TaAuGa2 (P4/mmm) by PBEsol → elastic stiffness coefficient c13 127.8 GPa, elastic stiffness coefficient c33 218.3 GPa, elastic stiffness coefficient c44 53.03 GPa, Poisson's ratio (Voigt–Reuss–Hill average) 0.365, isotropic aggregate VP 4.138 km/s, speed of sound (shear waves, polycrystal) 1.909 km/s
Mg2Sc6O (Fm-3m) by HSE12s → V/N 21.0 Å³/atom
Ta7Fe (Im-3m) by PET-OMat-S (machine-learned potential) → softest optical mode frequency at q = 0 (negative if unstable) 64.36 1/cm
Hf2PtS6 (R-3), fixed Hf2PtSe6 cell by rev-vdW-DF2 → bulk modulus B0 14 GPa
FePtCu2 (I-4m2) by MACE-MPA-0 (machine-learned potential) → softest optical mode frequency at q = 0 (negative if unstable) 119.6 1/cm
PuSe (plutonium monoselenide) (Pm-3m) by LDA → density of states within about 0.2 eV of the Fermi energy 2.331 states/eV per atom, average vF 1.165 10⁵ m/s, degree of spin polarisation around EF 86.69 %, shear modulus (VRH average) 47.97 GPa, Young's modulus E in the Hill approximation 123.3 GPa, elastic stiffness coefficient c11 152.7 GPa
UPd2Ge2 (I4/mmm) by PBEsol → V/N 17.5 Å³/atom
Cu2ZrS3 (P21/m) by DD-RSH-CAM → calculated band-gap energy 1.63 eV
CsHTe (P21/m) by r2SCAN → V/N 39.8 Å³/atom
SnH3Br (Pmn21) by r²SCAN+D3(BJ) → crystallographic density Dx 3.534 g cm⁻³, average distance from each atom to its closest neighbor 1.863 angstrom, lattice parameter a 6.633 angstrom, cell parameter along the b axis 6.030 angstrom, length of lattice vector c 4.737 angstrom, mean first-shell distance ⟨R⟩ for the H site 1.697 angstrom
RaSrSTe (R3m), on the lattice of BaSrSTe by PBEsol → elastic stiffness coefficient c13 37.76 GPa, elastic stiffness coefficient c33 68.77 GPa, elastic stiffness coefficient c44 37.47 GPa, Poisson's ratio (Voigt–Reuss–Hill average) 0.284, isotropic aggregate VP 3.668 km/s, speed of sound (shear waves, polycrystal) 2.014 km/s
chalcopyrite AGSe, +1.12% shear deformation between [001] and [110] by PBEsol → strong-absorption onset (α = 10 μm⁻¹) 1.778 eV, reflectance (589 nm) 35.26 %, refractive index at 589 nm 3.600, extinction coefficient k at 589 nm 1.042, refractive index at 193 nm 1.844, extinction coefficient k at 193 nm 2.121 [observed: unstrained AgGaSe2 (chalcopyrite, I-42d): refractive index = 2.57]
FeCo3B4 (Pm), uniaxial [010] strain of -0.75% by PET-OMat-S (machine-learned potential) → strain energy per atom 0.390 meV per atom, longitudinal stress in uniaxial tension (+) or compression (−) -2.148 GPa
Ni3Co3Ga2 (Pmmm) by r2SCAN → calculated band-gap energy 0.00 eV
ScV2 (P6/mmm), biaxially strained by +3% in the (0001) plane by PBEsol (remark: without LO-TO splitting) → highest phonon wavenumber at q = 0 (without LO–TO splitting) 217 1/cm
4Hb-TaSe2 (P63/mmc), +2.4% biaxial strain in the (10-10) plane, other dimensions held by r²SCAN+D3(BJ) → density of states within about 0.4 eV of the Fermi energy 0.547 states/eV per atom, strain energy per atom 8.257 meV per atom, average in-plane stress (tensile positive) 2.411 GPa